DFT results

Within r2SCAN+D3(BJ), TiGeO₄ [C2/m] is found to have a theoretical band gap of 3.21 eV.

a (001)-oriented BiAlO₃ surface [Pcca] (4.9 Å film) was studied in r2SCAN+D4, where its electron affinity equals 2.41 eV.

A neutral vacancy on the O sublattice (site 5 of 6) in a sheet of HBiSe₂O₆ (30-atom cell) was studied in PBEsol (remark: doubtful), where its ionization energy equals 5.04 eV.

Within HSE06, Ag on the Zn site in Au₃Zn [P6̄m2] (1 in 9) (remark: doubtful) is found to have a density of states within about 0.4 eV of the Fermi level of 0.339 states/eV per atom.

Within r2SCAN, La₂Pd₄Zn₃Hg [C222] is found to have a density of states within about 0.4 eV of the Fermi level of 0.470 states/eV per atom, a shear modulus (Hill average) of 15.15 GPa, a Young's modulus (Hill average) of 43.12 GPa, an energy of mixing from LaPd2Zn2 and LaPd2Hg2 in the I4/mmm structure of 6.246 meV/atom, a Poisson's ratio (Hill average) of 0.423 and a longitudinal speed of sound in a polycrystal of 3.540 km/s.

The (101) surface of CaV2Ga4 [I4/mmm] (8.1 Å film) was studied in r2SCAN, where its theoretical band gap equals 0.00 eV.

Within SCAN+rVV10, a neutral Cu interstitial in CuSO3 [C2/m] (30-atom cell) (remark: doubtful: the moment doesn't fit the electron count, so bands are partly filled on this k-mesh) is found to have a net spin moment of the cell of 0.858 μB and a largest spin moment on one atom of 0.585 μB.

Within HSE06, a (101̄0)-oriented Ca₂MgS₃ surface [P3̄m1] (10.1 Å film) is found to have an ionization energy of 5.73 eV.

Within r2SCAN, Ga on the Cd site (site 1 of 2) in BeCd₃Te₄ [I4̄2m] (1 in 15) is found to have a lattice constant a of 6.342 Å, a lattice constant c of 12.56 Å, a mean distance from the doped site to its 4 nearest neighbours of 2.851 Å and a change in volume per atom of 0.050 %.

Within BLYP, neutral Ru on the Mg site in MgVRuCo [F4̄3m] (32-atom cell) is found to have a density of states within about 0.4 eV of the Fermi level of 0.716 states/eV per atom, a spin polarisation near the Fermi level of 11.51 %, a net spin moment of the cell of 3.83 μB and a largest spin moment on one atom of 0.750 μB.

Within SCAN+rVV10, a neutral vacancy on the S sublattice (next to 2 Cd and 4 Pb) in Pb₆CdSnS₈ [P2/m] (32-atom cell, from the pure elements) (remark: doubtful: it includes the strain energy of another functional's geometry) is found to have a formation energy of 2.49 eV.

a (112̄0)-oriented RbCdIrCl₆ surface [P312] (6.5 Å film) was studied in HSE06, where its theoretical smallest direct gap equals 2.420 eV.

Within LDA, the (010) surface of LiAg3Ru2O6 [C2/m] (8.9 Å film) (remark: doubtful) is found to have a work function of 5.27 eV.

Within LDA+U, a (112̄0)-oriented MnNiF₆ surface [R3̄] (7.4 Å film) is found to have a largest spin moment on one atom of 3.240 μB.

Within r2SCAN, ScZrNi4Ga2 [Amm2] is found to have a density of states within about 0.4 eV of the Fermi level of 0.601 states/eV per atom.

MnFe₇ [Cmmm] was studied in r2SCAN (remark: doubtful), where its volume equals 12.2 Å³ per atom.

As on the Si site in Ti₃Si [Cmcm] (1 in 8) was studied in HSE06 (remark: doubtful: the cells may differ in a second way, such as a distortion that only some of them made, so their differences needn't come from the stated change), where its substitution energy equals -1.02 eV.

Within optB88-vdW, Ba on the La site in SrLa₂O₄ [Fd3̄m] (1 in 8) is found to have a net spin moment of the cell of 0.957 μB and a largest spin moment on one atom of 0.142 μB.

A neutral vacancy on the Zn sublattice in MgZn₂S₃ [Cmc2₁] (48-atom cell) was studied in rVV10 (remark: doubtful: the moment doesn't fit the electron count, so bands are partly filled on this k-mesh), where its net spin moment of the cell equals 1.634 μB and its largest spin moment on one atom equals 0.194 μB.

a (101)-oriented HfTi₂Al₄ surface [I4/mmm] (4.1 Å film) was studied in HSE06, where its theoretical band gap equals 0.00 eV.

Within PET-OMAD-S (machine-learned potential), MgSc2Pt2 [P4/mbm] is found to have a formation energy of -1.00 eV per atom.

Within r2SCAN+D3(BJ), TiBr₂I [Amm2] is found to have a lattice constant a of 6.113 Å, a lattice constant b of 12.14 Å and a lattice constant c of 6.731 Å.

Within PBEsol, Y on the Sr site (site 3 of 3) in delta-SrSiO₃ (1 in 6) (remark: doubtful: the moment doesn't fit the electron count, so bands are partly filled on this k-mesh) is found to have a net spin moment of the cell of 0.889 μB and a largest spin moment on one atom of 0.116 μB.

Within r2SCAN+D3(BJ)+SOC, NbIrIn [P6̄2m] (remark: doubtful: it includes the strain energy of another functional's geometry) is found to have a formation energy of -0.36 eV per atom.